First-principles data

Formula  Space group  Case  Method  Remark  Result
ordered Mg<sub>0.6</sub>Zn<sub>0.4</sub>S  R3m  -  DFT (PBEsol)  -  wavenumber of the lowest-lying optical phonon at the Brillouin zone centre (negative if imaginary) 44.12 cm-1; mean high-frequency relative permittivity 4.874; polarization-averaged long-wavelength refractive index 2.208; birefringence Δn (n<sub>e</sub> − n<sub>o</sub>) -0.045
KCuTe  Cmcm  -  HSE03  doubtful: it relaxed to a cell whose proportions differ from the given one's by over 8%  wavenumber of the lowest-lying optical phonon at the Brillouin zone centre (negative if imaginary) 26.92 cm-1
CdScAlSe3Te  P1  -  MACE-MPA-0 (machine-learned potential)  -  wavenumber of the lowest-lying optical phonon at the Brillouin zone centre (negative if imaginary) 48.77 cm-1
Zr3TaC2N2  R-3m  +1.5% biaxial strain in the (0001) plane  PET-OMat-S (machine-learned potential)  -  wavenumber of the lowest-lying optical phonon at the Brillouin zone centre (negative if imaginary) 103.2 cm-1
Zr<sub>6</sub>Ti<sub>4</sub>MgAg  I4/mmm  -  r2SCAN meta-GGA  -  wavenumber of the lowest-lying optical phonon at the Brillouin zone centre (negative if imaginary) 68.29 cm-1
ordered Ga<sub>0.875</sub>Al<sub>0.125</sub>Se  P3m1  -  r²SCAN+D3(BJ)  -  wavenumber of the lowest-lying optical phonon at the Brillouin zone centre (negative if imaginary) 12.49 cm-1
LiYS<sub>2</sub>  P-3m1  -  SevenNet-0 (machine-learned potential)  -  wavenumber of the lowest-lying optical phonon at the Brillouin zone centre (negative if imaginary) -86.42 cm-1
ordered In<sub>0.6</sub>Ga<sub>0.4</sub>As<sub>0.4</sub>Sb<sub>0.6</sub>  R3m  -  SevenNet-0 (machine-learned potential)  -  wavenumber of the lowest-lying optical phonon at the Brillouin zone centre (negative if imaginary) 25.86 cm-1
WRuAl<sub>2</sub>  I4/mmm  -  DFT (PBEsol)  -  wavenumber of the lowest-lying optical phonon at the Brillouin zone centre (negative if imaginary) 106.5 cm-1
Ag<sub>4</sub>Al  Immm  P = 10 GPa  EAM (force field)  -  wavenumber of the lowest-lying optical phonon at the Brillouin zone centre (negative if imaginary) 68.59 cm-1
Mo3TiC4  Cmmm  -  MACE-MPA-0 (machine-learned potential)  -  wavenumber of the lowest-lying optical phonon at the Brillouin zone centre (negative if imaginary) -103.9 cm-1
SrCdSi  P63/mmc  on the lattice of SrAgSi  DFT (PBEsol)  -  wavenumber of the lowest-lying optical phonon at the Brillouin zone centre (negative if imaginary) 71.13 cm-1; phonon resistivity ρ<sub>ph</sub> perpendicular to c at T = 300 K 65.78 micro-ohm cm; λ<sub>e</sub>-ph 0.633
ordered Ga<sub>0.75</sub>Al<sub>0.25</sub>P<sub>0.25</sub>As<sub>0.75</sub>  Pmm2  +3% equibiaxial strain in (001), other strain components zero  r2SCAN meta-GGA  -  wavenumber of the lowest-lying optical phonon at the Brillouin zone centre (negative if imaginary) 74.01 cm-1
NbW<sub>2</sub>C<sub>2</sub>  R-3m  -  DFT (PBEsol)  -  wavenumber of the lowest-lying optical phonon at the Brillouin zone centre (negative if imaginary) 94.79 cm-1
MgHgZn2Te4  P3m1  -2% biaxial strain in the (0001) plane  PBE0  -  wavenumber of the lowest-lying optical phonon at the Brillouin zone centre (negative if imaginary) 25.52 cm-1
CdBe3Te4  Pmm2  -  DFT (PBEsol)  -  wavenumber of the lowest-lying optical phonon at the Brillouin zone centre (negative if imaginary) 46.35 cm-1